Calculated properties

ZnAl2B6 (P6/mmm), on the lattice of MgAl2B6 by WC → D(E) averaged from about 0.2 eV below to about 0.2 eV above E_F 0.104 states/eV per atom
Zr₃CuN (Cmcm) by DFT-HSE06 → mean atomic volume 16.5 A^3/atom
In₄SiO₈ (C2/m) by DFT-r2SCAN (remark: doubtful) → orientationally averaged effective hole mass (harmonic average) 6.913 m_0
CdAg₂C₂O₆ (P3̄) by MGGAC (remark: doubtful) → orientationally averaged effective hole mass (harmonic average) 2.005 m_0